First-principles data

Ti4Co7Ge6 (space group Im-3m, No. 229), neutral vacant germanium site, cell size N_atoms = 34
functional: DFT (PBEsol)
mean outward displacement of first-shell atoms from the defect site: -0.025 Å
maximum host-atom displacement: 0.277 Å